First-principles data

A neutral strontium vacancy in Sr2CoCuP2 in P-6m2 (relative to the pure elements, supercell of 24 atoms) was studied in r²SCAN (remark: doubtful), where its formation energy equals 2.44 eV.
P$_\text{Pd}^{×}$ (10-fold site) in trigonal Pd$_{6}$Y$_{2}$P$_{3}$ in P31m (33-atom supercell, elemental reference states) was studied in r2SCAN-L (remark: doubtful: it includes the strain energy of another functional's geometry), where its formation energy equals 0.63 eV.
Within HSE, Pt$_\text{Ir}^{×}$ (5-fold site) in tetragonal PtIr$_{3}$Zr$_{2}$Si$_{4}$ in P-4m2 (30-atom supercell, elemental reference states) (remark: doubtful: it includes the strain energy of another functional's geometry) is found to have a formation energy of -0.11 eV.
H$_\text{i}^{×}$ in monoclinic ordered Sc$_{0.5}$Al$_{0.5}$N in P2/m (24-atom supercell, elemental reference states) was studied in GGA-PBEsol, where its formation energy equals 1.76 eV.
Al$_\text{i}^{×}$ in tetragonal Al$_{4}$PdIr$_{3}$La$_{2}$ in P-4m2 (40-atom supercell, elemental reference states) was studied in PET-MAD-S 1.6 (machine-learned potential), where its formation energy equals 1.90 eV.
As$_\text{P}^{×}$ in rhombohedral Al$_{3}$Ga$_{2}$PAs$_{4}$ in R3m (70-atom supercell, elemental reference states) was studied in HSE, where its formation energy equals 0.06 eV.
Within GGA-PBEsol, B$_\text{i}^{×}$ in tetragonal Pt$_{3}$Nb in I4/mmm (Pt-rich limit, 36-atom supercell) is found to have a formation energy of 1.15 eV.
V$_\text{S}^{×}$ (3-fold site) in tetragonal PdTi$_{4}$S$_{8}$ in I-4m2 (26-atom supercell, elemental reference states) was studied in GGA-PBEsol, where its formation energy equals 2.12 eV.
Within HSE, V$_\text{N}^{×}$ (site 2 of 4) in trigonal NbTi$_{5}$C$_{2}$N$_{4}$ in P3m1 (48-atom supercell, elemental reference states) (remark: doubtful: it includes the strain energy of another functional's geometry) is found to have a formation energy of 1.82 eV.
A neutral Mo-on-W antisite (site 1 of 2) in NbW4MoC6 in P-6m2 (48-atom cell, from the pure elements) was studied in PET-MAD-S 1.6 (machine-learned potential), where its formation energy equals 0.11 eV.
Within r2SCAN+rVV10, a neutral Li interstitial in SrCoSeO6 in P312 (27-atom cell, from the pure elements) (remark: doubtful: the reference from which the result counts may be unsound) is found to have a formation energy of -3.78 eV.
Within r2SCAN+rVV10, V$_\text{O}^{×}$ (site 2 of 3) in double perovskite NiMnSc$_{2}$O$_{6}$ (40-atom supercell, elemental reference states) (remark: not the ground state; doubtful: it includes the strain energy of another functional's geometry) is found to have a formation energy of 4.40 eV.
Ru$_\text{Ga}^{×}$ in tetragonal GaPdRuZr in I-4m2 (32-atom supercell, elemental reference states) was studied in r2SCAN+SOC, where its formation energy equals 1.80 eV.
Within MACE-MPA-0 (machine-learned potential), Zn$_\text{i}^{×}$ in tetragonal Zn$_{5}$NiPd in P4/mmm (28-atom supercell, elemental reference states) (remark: doubtful: it relaxed to a cell whose proportions differ from the given one's by over 8%) is found to have a formation energy of -0.53 eV.
A neutral Sc vacancy in Y3ScIr4 in P4/mmm (32-atom cell, from the pure elements) was studied in GGA-PBEsol (remark: doubtful), where its formation energy equals 4.81 eV.
V$_\text{Li}^{×}$ (site 1 of 2) in orthorhombic GaLi$_{3}$Cs$_{2}$O$_{4}$ in Ibam (40-atom supercell, elemental reference states) was studied in r²SCAN, where its formation energy equals 4.31 eV.